First-principles data

Q: What does LAK on r2SCAN geometries give for an O atom (bonded to 1 In and 3 Ga; to 3 Ga without the defect; 3.08 Å from the defect) at an O vacancy (charge 0; the missing O was bonded to 2 In and 2 Ga; nearest metals Ga at 1.6 Å, Ga at 1.7 Å, In at 2.6 Å, In at 2.8 Å and Ga at 3.4 Å) in amorphous In-Ga oxide (In:Ga = 2:1) (remark: such values missed their lab check; a learned potential made the glass; includes a lasting rearrangement of the glass)?
A: The oxygen-17 quadrupolar coupling C_Q is 2.27 MHz.